Calculated properties

Calculations on an adsorbed F atom on the Pd(111) surface (the most weakly bound atom of an adsorbed layer of 5.0 F atoms/nm² (3 per cell), with the others left on the surface, most stable site) with rev-vdW-DF2 yield a z(F) − z(top atoms of clean surface) of 1.53 Å, a shortest d(F–Pd) of 2.25 Å, a nearest-neighbor F–F distance between this atom and the rest of the layer of 4.79 Å and a QTAIM charge of F of -0.58 e.

With rev-vdW-DF2, we obtain for interstitially dissolved fluorine just under the stepped (211) face of iridium (1.4 F atoms/nm², most stable site up to 2.15 Å deep) (remark: a host atom moved far off its site; metastable, as a structure with a displaced host atom lies lower) a z(F) − z(top atoms of clean surface) of -1.97 Å, a shortest d(F–Ir) of 2.06 Å and a QTAIM charge of F of -0.61 e.

Calculations on the transition state for inward diffusion of F at IrAl(110) with mixed Al/Ir termination (the most weakly bound atom of an adsorbed layer of 5.9 F atoms/nm² (3 per cell), with the others left on the surface, between its most stable site on the surface and that up to 2.15 Å deep) with rev-vdW-DF2 (remark: a whole plane shifted sideways, so it may depend on the slab's size; the saddle leads to a state with another adatom moved) yield a z(F) − z(top atoms of clean surface) of -1.12 Å, a shortest d(F–Al) of 1.86 Å, a shortest d(F–Ir) of 2.15 Å, a nearest-neighbor F–F distance between this atom and the rest of the layer of 4.83 Å and a QTAIM charge of F of -0.93 e.

With rev-vdW-DF2, we obtain for atomic F on the Si/Ti-terminated C54-TiSi2(131) surface (axes a < b < c, the most weakly bound atom of an adsorbed layer of 9.5 F atoms/nm² (7 per cell), with the others left on the surface, most stable site) (remark: metastable, as a structure with a displaced host atom lies lower) a z(F) − z(top atoms of clean surface) of 1.60 Å, a shortest d(F–Si) of 1.64 Å, a nearest-neighbor F–F distance between this atom and the rest of the layer of 2.56 Å and a QTAIM charge of F of -0.82 e.

Calculations on an adsorbed F atom on the Cu(110) surface (1.8 F atoms/nm², most stable site) with rev-vdW-DF2 (remark: has an imaginary mode, so a lower structure may lie near) yield a z(F) − z(top atoms of clean surface) of 1.58 Å, a shortest d(F–Cu) of 1.96 Å and a QTAIM charge of F of -0.69 e.

Calculations on the transition state for diffusion of F into the Mo/Si-terminated tetragonal MoSi2(110) surface (the most weakly bound atom of an adsorbed layer of 9.3 F atoms/nm² (5 per cell), with the others left on the surface, between its most stable site on the surface and that 2.15 to 4.3 Å deep) with rev-vdW-DF2 (remark: the saddle leads to a state with another adatom moved) yield a z(F) − z(top atoms of clean surface) of -2.86 Å, a shortest d(F–Si) of 1.79 Å, a shortest d(F–Mo) of 2.15 Å, a nearest-neighbor F–F distance between this atom and the rest of the layer of 5.00 Å and a QTAIM charge of F of -0.93 e.